Computed values

formula & case & functional & remark & reactive adsorption energy from the gas (negative if exothermic) [eV] \\
\hline
In(CH3)3/Ni(100) (clean surface) & coverage 1.04 per nm², reacted: split into InCH3 (on Ni) and 2 × CH3 (on Ni), 2 In-C bonds opened & rev-vdW-DF2 & the same calculation in r2SCAN+rVV10 missed its lab check; other products may be lower & -2.94 \\
acetylacetone (enol) adsorbed on β-Si3N4(10-10) with 4.5 NH2 and 4.5 NH per nm² & coverage 0.76 per nm², reacted: split into C5H7O2 (unbound) and H (on N), 1 O-H bond opened & rev-vdW-DF2//r²SCAN+rVV10 & not checked against measurements; other products may be lower & -0.99 \\
dicobalt hexacarbonyl tert-butylacetylene adsorbed on bare GaN(10-10) & coverage 0.55 per nm², reacted: 1 of its Co on 1 Ga, 2 of its C on 1 N, 3 of its O on 1 Ga, rearranged, and in the adsorbate 1 C-C and 1 Co-C bonds formed & rev-vdW-DF2//r²SCAN+rVV10 & not checked against measurements; other products may be lower & -4.03 \\
HBr on a bare zinc-blende-phase ZnS(110) slab & coverage 0.82 per nm², reacted: split into Br (on Zn) and H (on S), 1 Br-H bond opened & ωB97M-V//r²SCAN+rVV10 & the same calculation in r2SCAN+rVV10 missed its lab check; other products may be lower & -0.51 \\
XeF2 on pristine hexagonal wurtzite ZnO(10-10) & coverage 0.75 per nm², reacted: split into Xe (on Zn) and 2 × F (on Zn), 2 Xe-F bonds opened & r²SCAN+rVV10 & not checked against measurements; other products may be lower & -2.74 \\
Zr(NEtMe)4 adsorbed on hydroxylated bixbyite In2O3(111), with 3.4 bridging OH per nm² & coverage 0.56 per nm², reacted: ZrC12H33N4 (with H from the surface, on O) & r²SCAN+rVV10 & not checked against measurements; other products may be lower & -2.24 \\
SF6 on Si0.5Ge0.5(100) with Si–OH and Ge–H on every dimer, arranged on alternate sides of the row & coverage 0.82 per nm², reacted: split into SF4 (unbound) and 2 × F (on Si), 2 S-F bonds opened & HSE06-D3//r²SCAN+rVV10 & not checked against measurements; one random arrangement of the alloy; other products may be lower & -3.07 \\
Zr(NMe2)4 adsorbed on hydroxylated monoclinic HfO2(001), with 7.6 bridging OH per nm² & coverage 0.95 per nm², reacted: ZrC8H26N4 (with H2 from the surface, on O) & rev-vdW-DF2//r²SCAN+rVV10 & not checked against measurements; other products may be lower & -2.65 \\
Hf(NMe2)4 adsorbed on bare tetragonal SrTiO3(001), TiO2-ended & coverage 0.83 per nm², reacted: split into HfC6H18N3 (on O and Ti) and C2H6N (on Ti), 1 Hf-N bond opened & ωB97M-V//r²SCAN+rVV10 & not checked against measurements; the real surface's reconstruction is left out; other products may be lower & -5.82 \\